Computed values

At the transition-state theory with Eckart tunneling on PBE0-D3(BJ)//ωB97X-D3(BJ) level, the gas-phase reaction Hf(MeCp)2(CH3)2 + cyclo[OSiH2OSiH2OSiH2] → Hf(OSiH2OSiH2OSiH2CH3)(MeCp)2(CH3) (second reactant: a molecular model of a siloxane ring of three Si; surface modeled: silica) (remark: not checked against measurements) shows a log10 k_HPL at 100 °C (k in cm³/molecule/s) of -27.6, a log10 k_HPL at 200 °C (k in cm³/molecule/s) of -25.4, a log10 k_HPL at 300 °C (k in cm³/molecule/s) of -24.0 and a log10 k_HPL at 400 °C (k in cm³/molecule/s) of -23.0.
According to transition-state theory with Eckart tunneling on ωB97M-V//ωB97X-D3(BJ), the homogeneous gas-phase protolytic reaction between SiH4 and HCl producing SiH3Cl and H2 (remark: this method missed its lab check on rates) has a log10 k_HPL at 100 °C (k in cm³/molecule/s) of -33.8, a log10 k_HPL at 200 °C (k in cm³/molecule/s) of -29.1, a log10 k_HPL at 300 °C (k in cm³/molecule/s) of -26.1 and a log10 k_HPL at 400 °C (k in cm³/molecule/s) of -23.9.